Computed values

[r²SCAN] ordered Hf0.5Zr0.5O2 (Pc, monoclinic), S substitutional on O (S_O), on the O sublattice with 2 Hf and 1 Zr neighbours, average bond length 2.11 Å, total magnetization 1 μB for q = +1 and 0 μB for q = 0 (remark: one charge is never the lowest (negative U); the host also self-traps holes; from an extrapolated curve; such barriers missed their lab check, and real ones can be far lower): ΔEb for hole capture, q = 0 (classical, from potential energy curves along the configuration coordinate) = 0.00 eV
[DD-r²SCAN] boron nitride (F-43m, cubic), H in an interstitial position (H_i), spin-polarized, total moment 1 μB at charge state 0 and 0 μB at charge state -1, not the lowest-energy structure but a metastable one at charge state -1 (remark: such barriers missed their lab check, and real ones can be far lower): classical barrier for electron capture at charge state 0 (configuration-coordinate diagram) = 0.00 eV, Marcus barrier for conduction-band electron capture by the 0 charge state = 0.00 eV
[r²SCAN] monoclinic HfO2 (P21/c), Zr on Hf's site next to Zr on Hf's site, net spin 0 μB at charge 0 and 1 μB at charge -1 (remark: one charge would lose its carrier to a band; from an extrapolated curve; such barriers missed their lab check, and real ones can be far lower): classical barrier for electron capture at charge state 0 (configuration-coordinate diagram) = 0.18 eV, Marcus barrier for conduction-band electron capture by the 0 charge state = 0.19 eV
[HSE06] gallium monophosphide, Sb substitutional on Ga (Sb_Ga), total magnetic moment 0 μB for q = 0 and 1 μB for q = -1 (remark: such barriers missed their lab check, and real ones can be far lower): classical barrier for electron capture at charge state 0 (configuration-coordinate diagram) = 0.04 eV
[r²SCAN] beta-trisilicon tetranitride, P substitutional on Si next to O in an interstitial position (P_Si–O_i), spin-polarized, total moment 0 μB at charge state +1 and 1 μB at charge state 0, not the lowest-energy structure but a metastable one at charge state 0 (remark: the pair isn't bound at some charges; the carrier changes its orbital on the way; from an extrapolated curve; such barriers missed their lab check, and real ones can be far lower): classical barrier for electron capture at charge state +1 (configuration-coordinate diagram) = 0.01 eV
[HISS] aluminium nitride, Sc substitutional on Al next to H in an interstitial position (Sc_Al–H_i), spin-polarized, total moment 0 μB at charge state +1 and 1 μB at charge state 0, not the lowest-energy structure but a metastable one at charge state 0 (remark: one charge is never the lowest (negative U); the carrier changes its orbital on the way; from an extrapolated curve; such barriers missed their lab check, and real ones can be far lower): classical barrier for electron capture at charge state +1 (configuration-coordinate diagram) = 0.03 eV
[HISS] gallium mononitride, Be substitutional on Ga next to a Mg substitutional on Ga (Be_Ga–Mg_Ga), total magnetic moment 0 μB for q = 0 and 1 μB for q = -1 (remark: one charge is never the lowest (negative U); the spin is unsure; the carrier changes its orbital on the way; one vibration describes it poorly; such barriers missed their lab check, and real ones can be far lower): ΔEb for hole capture, q = -1 (classical, from potential energy curves along the configuration coordinate) = 0.67 eV
[DD-r²SCAN] rutile (titanium(IV) oxide), Cu substitutional on Ti (Cu_Ti), total magnetic moment 4 μB for q = +1 and 3 μB for q = 0 (remark: the same atoms are lower as another defect; depends on the cell's size; the host also self-traps holes; from an extrapolated curve; such barriers missed their lab check, and real ones can be far lower): ΔEb for hole capture, q = 0 (classical, from potential energy curves along the configuration coordinate) = 0.11 eV, Marcus barrier for valence-band hole capture by the 0 charge state = 0.10 eV
[DD-r²SCAN] alpha-Al2O3 (R-3c), C on O's site next to a vacancy of O, net spin 1 μB at charge +3 and 0 μB at charge +2 (remark: it has rearranged away from the named sites; one charge is never the lowest (negative U); such barriers missed their lab check, and real ones can be far lower): ΔEb for hole capture, q = +2 (classical, from potential energy curves along the configuration coordinate) = 0.56 eV, Marcus barrier for valence-band hole capture by the +2 charge state = 0.40 eV
[r²SCAN] C-type yttrium sesquioxide, Al substitutional on Y (Al_Y), Y sublattice position coordinated by 6 O atoms, mean separation 2.28 Å, total spin magnetization 2 μB (charge state +2), 1 μB (charge state +1) (remark: one charge would lose its carrier to a band; the host also self-traps holes; from an extrapolated curve; such barriers missed their lab check, and real ones can be far lower): ΔEb for hole capture, q = +1 (classical, from potential energy curves along the configuration coordinate) = 0.19 eV, Marcus barrier for valence-band hole capture by the +1 charge state = 0.18 eV
[HSE06] fluorite ceric oxide, Sc substitutional on Ce (Sc_Ce), total magnetic moment 1 μB for q = 0 and 0 μB for q = -1 (remark: from an extrapolated curve; such barriers missed their lab check, and real ones can be far lower): classical barrier for electron capture at charge state 0 (configuration-coordinate diagram) = 0.27 eV, Marcus barrier for conduction-band electron capture by the 0 charge state = 0.46 eV, ΔEb for hole capture, q = -1 (classical, from potential energy curves along the configuration coordinate) = 0.02 eV, Marcus barrier for valence-band hole capture by the -1 charge state = 0.05 eV
[HSE06] monoclinic gallium sesquioxide, Pb substitutional on Ga (Pb_Ga), Ga sublattice position coordinated by 6 O atoms, mean separation 2.00 Å, total spin magnetization 1 μB (charge state 0), 0 μB (charge state -1) (remark: one charge is never the lowest (negative U); the host also self-traps holes; such barriers missed their lab check, and real ones can be far lower): ΔEb for hole capture, q = -1 (classical, from potential energy curves along the configuration coordinate) = 1.47 eV, Marcus barrier for valence-band hole capture by the -1 charge state = 1.26 eV
[HSE06] indium gallium zinc oxide (P2/m, monoclinic), Al substitutional on Zn next to a Li substitutional on Zn (Al_Zn–Li_Zn), ordered-cation model, N↑ − N↓ equivalent to 1 μB at q = +1 and 0 μB at q = 0 (remark: such barriers missed their lab check, and real ones can be far lower): classical barrier for electron capture at charge state +1 (configuration-coordinate diagram) = 0.48 eV
[HSE06] alpha-quartz SiO2 (P3221), vacancy of Si next to interstitial H, net spin 1 μB at charge -2 and 0 μB at charge -3, in a metastable form at charge -3 (remark: one charge is never the lowest (negative U); an unsure charge correction; the carrier changes its orbital on the way; one vibration describes it poorly; such barriers missed their lab check, and real ones can be far lower): classical barrier for electron capture at charge state -2 (configuration-coordinate diagram) = 0.03 eV, Marcus barrier for conduction-band electron capture by the -2 charge state = 0.02 eV
[HSE06] calcium difluoride (Fm-3m, cubic), Na substitutional on Ca (Na_Ca), total magnetic moment 2 μB for q = +1 and 1 μB for q = 0 (remark: the carrier changes its orbital on the way; from an extrapolated curve; such barriers missed their lab check, and real ones can be far lower): ΔEb for hole capture, q = 0 (classical, from potential energy curves along the configuration coordinate) = 0.40 eV, Marcus barrier for valence-band hole capture by the 0 charge state = 0.42 eV
[DD-r²SCAN] sinoite (disilicon dinitride oxide), Fe substitutional on Si (Fe_Si), total magnetic moment 4 μB for q = 0 and 5 μB for q = -1 (remark: from an extrapolated curve; such barriers missed their lab check, and real ones can be far lower): ΔEb for hole capture, q = -1 (classical, from potential energy curves along the configuration coordinate) = 0.26 eV
[DD-r²SCAN] monoclinic zirconium(IV) oxide (P21/c, monoclinic), As substitutional on O (As_O), 3-fold Zr-coordinated O site, mean distance 2.09 Å, total magnetic moment 0 μB for q = +3 and 1 μB for q = +2, metastable configuration for q = +3 (remark: it has rearranged away from the named sites; one charge is never the lowest (negative U); such barriers missed their lab check, and real ones can be far lower): classical barrier for electron capture at charge state +3 (configuration-coordinate diagram) = 1.08 eV, Marcus barrier for conduction-band electron capture by the +3 charge state = 0.23 eV
[r²SCAN] zinc-blende ZnS (F-43m), Ni on Zn's site, net spin 2 μB at charge 0 and 1 μB at charge -1 (remark: such barriers missed their lab check, and real ones can be far lower): classical barrier for electron capture at charge state 0 (configuration-coordinate diagram) = 0.43 eV, Marcus barrier for conduction-band electron capture by the 0 charge state = 0.39 eV
[DD-r²SCAN] diamond cubic Si (Fd-3m), Bi on Si's site next to interstitial N, net spin 0 μB at charge +2 and 1 μB at charge +1 (remark: such barriers missed their lab check, and real ones can be far lower): ΔEb for hole capture, q = +1 (classical, from potential energy curves along the configuration coordinate) = 0.01 eV, Marcus barrier for valence-band hole capture by the +1 charge state = 0.01 eV
[DD-r²SCAN] magnesium monoxide, Ge substitutional on Mg (Ge_Mg), total magnetic moment 0 μB for q = +2 and 1 μB for q = +1 (remark: one charge is never the lowest (negative U); such barriers missed their lab check, and real ones can be far lower): ΔEb for hole capture, q = +1 (classical, from potential energy curves along the configuration coordinate) = 1.86 eV
[HISS] 4H-carborundum (P63mc, hexagonal), Sc substitutional on Si next to a Si vacancy (Sc_Si–V_Si), Si(k) and Si(k) sites, total magnetization 1 μ_B (q = 0) and 2 μ_B (q = -1) (remark: the same atoms are lower as another defect; the spin is unsure; may be a broken-symmetry spin state; from an extrapolated curve; such barriers missed their lab check, and real ones can be far lower): ΔEb for hole capture, q = -1 (classical, from potential energy curves along the configuration coordinate) = 0.40 eV
[HSE06] rutile tin(IV) oxide, Ag substitutional on Sn (Ag_Sn), total magnetic moment 2 μB for q = -1 and 1 μB for q = -2 (remark: such barriers missed their lab check, and real ones can be far lower): classical barrier for electron capture at charge state -1 (configuration-coordinate diagram) = 0.18 eV, Marcus barrier for conduction-band electron capture by the -1 charge state = 0.17 eV, ΔEb for hole capture, q = -2 (classical, from potential energy curves along the configuration coordinate) = 1.30 eV, Marcus barrier for valence-band hole capture by the -2 charge state = 1.03 eV
[HSE06] bixbyite diindium trioxide (Ia-3, cubic), Sn substitutional on In next to an In vacancy (Sn_In–V_In), first In site 6-coordinate by O, mean 2.18 Å, second In site 6-coordinate by O, mean 2.19 Å, spin-only moments 2 μB (charge +2) and 1 μB (charge +1) (remark: the carrier changes its orbital on the way; such barriers missed their lab check, and real ones can be far lower): classical barrier for electron capture at charge state +2 (configuration-coordinate diagram) = 0.19 eV, Marcus barrier for conduction-band electron capture by the +2 charge state = 0.29 eV
[DD-r²SCAN] CuAu-I ordered In0.5Ga0.5As, Rh substitutional on Ga (Rh_Ga), total magnetic moment 1 μB for q = +1 and 2 μB for q = 0 (remark: the spin is unsure; such barriers missed their lab check, and real ones can be far lower): classical barrier for electron capture at charge state +1 (configuration-coordinate diagram) = 0.11 eV, Marcus barrier for conduction-band electron capture by the +1 charge state = 0.13 eV, Marcus barrier for valence-band hole capture by the 0 charge state = 0.05 eV